Calculated properties

With r2SCAN, we obtain for neutral O in an interstitial position (Oᵢ) in triclinic In₄As₃Sb (P1) (relative to the pure elements, supercell of 32 atoms) a formation energy of -0.97 eV.